First-principles data

With PBE0-D3(BJ)/SMD//B3LYP-D4 with no outer waters, we obtain for C2H4NO2⁻ binding to [Rh(H2O)6]³⁺ in water to give [Rh(C2H4NO2)(H2O)4]²⁺ with release of 2 H2O (ligand, in any protonation state: glycinate) (remark: the same calculation in ωB97M-V/SMD missed its lab check; the method's mean absolute error on like measurements is 10.0 log units) a binding constant expressed as log10 K at 25 °C of 33.0.
Calculations on the ligand transfer F* + SOCl2 → Cl* + SOFCl, which hands Cl to a top Zn atom (originally bonded to 5 F) on ZnF2(110) (1.65 nm² cell) with rev-vdW-DF2//r²SCAN+rVV10 (remark: r2SCAN+rVV10 missed its lab check on barriers; a lower path may exist) yield an Ea from the adsorbed state of 0.71 eV, a transition state energy with respect to the separated reactants of -0.18 eV and a barrier for the reverse step, starting from the adsorbed products of 0.11 eV.
Calculations on one Mn atom on a substrate-free InSe single layer with an isolated Se vacancy in the uppermost Se plane with r²SCAN+rVV10 (remark: this method missed its lab check) yield an energy at the top of the pass-through barrier, relative to the atom far from the sheet of -1.40 eV, an energy of the penetration transition state referenced to bulk Mn of 2.05 eV and an energy relative to an adatom on the pristine sheet at the transition state for passing through of -0.68 eV.
Calculations on polar orthorhombic (Pca21) ZrO2 with Ga on 6.25% of the cation sites and compensating vacancies on 1.56% of the O sites ((111) film at -1% biaxial strain, one quasi-random Zr30Ga2O63 cell, uniform polarization reversal with oxygen crossing the cation planes, through Pbcm) with GGA-PBEsol (remark: not checked against measurements; the polar phase is strongly distorted) yield a transition-state energy for polarization switching, relative to the initial polar state of 118.8 meV per formula unit, an energy difference between the reversed and initial states at fixed dopant positions of 6.8 meV per formula unit and a Ps along c (ΔP/2) of 74.0 μC/cm2.
With r²SCAN+rVV10, we obtain for gallium and phosphorus co-doped Hf0.5Zr0.5O2, monoclinic P21/c polymorph, 3.12% and 3.12% of cation sites respectively (stress-free, one quasi-random Hf15Zr15GaPO64 cell) a ⟨ε^S⟩, static relative permittivity of 18.5, a smallest principal component of the clamped static dielectric tensor of 15.5, an intermediate principal static κ at fixed strain of 18.9 and a greatest principal value of the static relative permittivity tensor at zero strain change of 20.9.
With r²SCAN, we obtain for an In atom (neighbours O at 2.09, 2.12, 2.14 and 2.22 Å; H at 1.79 Å; nearest metal Zn at 3.03 Å; 1.79 Å from the defect) at an O vacancy with one H 2.5 Å away (charge -1; as H on metal; the missing O was bonded to 2 In, 1 Ga and 1 Zn; the metals nearest to the vacant site are In at 1.8 Å, In at 1.9 Å, Ga at 2.3 Å, Zn at 2.5 Å and Zn at 3.7 Å) in non-crystalline In–Ga–Zn oxide with [In]:[Ga]:[Zn] = 1:3:2 (remark: not checked against measurements; a learned potential made the glass; metals trap two of the electrons, and in HSE06 such forms are almost never as stable as charge +1; without the cell's charged background, about 0.2 eV higher per unit of positive charge; with the core hole its sign may differ) an initial-state indium 1s core-electron binding energy minus its mean value in the film without defects of -0.13 eV and an initial-state ΔBE(In 1s) vs. the same atom without the defect of -0.53 eV.
Calculations on V_C near the nitrided SiO2/4H-SiC interface on the polar faces (3.8 Å into the 4H-SiC from interface 1, the Si face, (0001), of 4H-SiC against nitrided SiO2) with r²SCAN (remark: one site in one model; the same calculation in HSE06 missed its lab check) yield a position of the +2/+1 charge transition level relative to the valence-band maximum of 4H-SiC of 1.03 eV, a position of the +1/0 charge transition level relative to the valence-band maximum of 4H-SiC of 1.31 eV and a position of the 0/-2 charge transition level relative to the valence-band maximum of 4H-SiC of 2.11 eV.
With RPBE//rev-vdW-DF2, we obtain for AlH(acac) adsorbed on Al-terminated Ni2Al3(10-11) (acac: acetylacetonate) (remark: the same calculation in rev-vdW-DF2 missed its lab check) a ΔEf [Al(s), CH4(g), H2O(g), H2(g) reference] of 3.98 eV.